Computed values

HSE06+BSE gives Ruddlesden-Popper Ba2ZrO4 (I4/mmm) a BSE refractive index at 589 nm of 2.173.